Calculated properties

Calculations on Ba12Mn23BeP24 (I222) with r2SCANh yield a formation enthalpy of -1.07 eV per atom.